Within PBEsol (partly with r2SCAN force constants) + T-matrix and Boltzmann transport, an interstitial arsenic atom (As_i) in 3C-CSi in F-43m, No. 216 (1×10²⁰ cm⁻³ of defects in the +5 charge state, neglecting phonon-carrier scattering) (remark: the same calculation in r2SCAN missed its lab check on dopants that give free carriers; the defect's scattering is probably a little low; may not be converged in the phonon mesh) is found to have a reduction of the lattice thermal conductivity at 300 K of 68 % and an added thermal resistivity at 300 K of 4.5 m K/kW.